Simulation summary

Calculations on RbLiS (100) (P4/nmm) (8.7 Å slab) with DFT-PBEsol yield a valence band maximum below the vacuum level of 3.73 eV.
With DFT-r2SCAN, we obtain for ordered Al0.5Ga0.5N (100) (P-4m2) (11.0 Å slab) a valence band maximum below the vacuum level of 5.79 eV.
Calculations on cubic cadmium difluoride (110) (21.0 Å slab) with DFT-PBEsol yield a valence band maximum below the vacuum level of 7.37 eV. As measured, CdF2 (Fm-3m) has an ionisation energy of 11.7 eV (photoemission threshold, Ar-sputtered and annealed surface, UPS).
With DFT (LDA), we obtain for Al5GaN6 (10-10) (P31m) (14.1 Å slab) a valence band maximum below the vacuum level of 6.10 eV.
Calculations on a sheet of WO2 (R3m) (4 layers) with PBE+D3(BJ) yield a valence band maximum below the vacuum level of 6.11 eV.
Calculations on lithium hexafluorohafnate (11-20) (P-31m) (7.5 Å slab) with HSE06@PBE yield a valence band maximum below the vacuum level of 9.43 eV.
Calculations on a sheet of Zr2SSe2Te with r2SCAN+rVV10 yield a valence band maximum below the vacuum level of 5.40 eV.
Calculations on ordered Mg0.5Zn0.5O (11-20) (P3m1) (9.9 Å slab) with PBE+D3(BJ) yield a valence band maximum below the vacuum level of 5.74 eV.